First-principles data

Compound; Symmetry; Method; Calculated bandgap [eV]
cubic AsBa2O6Y; Fm-3m; r²SCAN; 4.2
orthorhombic uranium titanium oxide UTiO5; Pbcm; HSE06; 2.4